Formula, Symmetry, Functional, Static permittivity
Ho3WO7, C2221, "r²SCAN+U, with HSE06's ε∞", 27.8